Calculated properties

We ran r2SCAN+rVV10 with HSE06 band edges on a substitutional Fe impurity at the Mo site in 2H-MoSe2 (remark: a further charge may be stable; this method missed its lab check) and found that its most positive stable charge is 1 e.
We ran HSE06 on r2SCAN+rVV10 geometries on polar orthorhombic (Pca21) HfO2 with Ba on 6.25% of the cation sites and Mo on 6.25% of the cation sites (stress-free, one quasi-random Hf28Ba2Mo2O64 cell, uniform polarization reversal with oxygen crossing the cation planes, through Pbcm) and found that its computed Eg (at the transition state) is 2.9 eV.
When the Zn vacancy adjacent to a substitutional Al impurity at the Zn site in InGaZnO4 in #10 (ordered cations, spin moment of 1 μB in the 0 charge state and 0 μB in the -1 charge state) is calculated with HSE06 + one-dimensional multiphonon theory (remark: one charge is never the lowest (negative U); the carrier changes its orbital on the way; from an extrapolated curve; near or past the s-wave limit, so it only shows fast capture; such values missed their lab check badly, and real capture can be far faster), the hole trapping cross-section at 300 K, direct multiphonon mechanism, trap charge -1 before capture is 1.1e-13 cm², the hole trapping cross-section at 150 K, direct multiphonon mechanism, trap charge -1 before capture is 2.5e-13 cm², the hole trapping cross-section at 450 K, direct multiphonon mechanism, trap charge -1 before capture is 6.4e-14 cm², the Cp (300 K, direct multiphonon capture, defect charge q = -1 before capture) is 8.8e-07 cm³/s and the Ea(σp) near 300 K, q = -1 before capture is -0.03 eV.
When acid hydrolysis of the Si–F bond in Si(OH)3-F by aqueous H3O⁺ (plus 6 explicit H2O, etchant conc. 1 M, proceeding associatively) is calculated with LC-ωPBE-D3(BJ)/SMD//B3LYP-D4 (remark: this method missed its lab check; probably too high, as the hydronium must stay beside the bond), the complexation free energy at 25 °C (reactant complex minus separated reactants) is 20.9 kJ/mol, the Gibbs free energy of the first transition state (Si-O bond formation) relative to the separated reactants at 25 °C is 53.0 kJ/mol, the G_rel of the 1st intermediate (adduct, T = 25 °C, referenced to separated reactants) is 37.9 kJ/mol, the Gibbs free energy of the second intermediate (adduct) relative to the separated reactants at 25 °C is 54.2 kJ/mol, the ΔG of TS3 vs. separated reactants (Si-F bond breaking, 2 H transfers, 25 °C) is 76.7 kJ/mol and the ΔG(separated reactants → product complex) at 25 °C is 48.0 kJ/mol.
We ran r2SCAN-D4//ωB97X-D3(BJ) on the gas-phase insertion Ti(N(CH3)2)2Cl2 + SiCl2 → Ti(N(CH3)2)2(SiCl3)Cl (remark: the same calculation in ωB97M-V missed its lab check on activation energies) and found that its enthalpy of the singlet transition state relative to the separated reactants at 298 K is -46.8 kJ/mol.
We ran HSE06 on r2SCAN geometries on an O atom (bonded to 2 In and 1 Ga at 1.87 to 2.08 Å) in a-InGaZnO (In:Ga:Zn = 3:1:1) (pristine, quenched model 6) (remark: such values missed their lab check; a learned potential made the glass) and found that its C_Q(¹⁷O) is 3.90 MHz.
When an adatom of F on free-standing monolayer WSe2 (2H) under 2% biaxial tension is calculated with HSE06 (remark: not checked against measurements), the binding energy of the free neutral atom to the sheet (positive if bound) is 1.21 eV.
We ran r2SCAN+rVV10 on RuO4 adsorbed on Ge(100)-(2×1) with one OH and one H per dimer, all OH on the same side of the row (molecular adsorbate, areal density 0.78 nm⁻²) (remark: the gap nearly closes, so it's sensitive to the cell and method; at best metastable, as a reacted form is lower in r2SCAN+rVV10) and found that its shortest bond from adsorbate Ru to surface O is 2.79 Å, its O-H(surf)···O hydrogen bond length (shortest, H···O) is 1.91 Å and its largest Ru-O bond length change upon adsorption is 0.031 Å.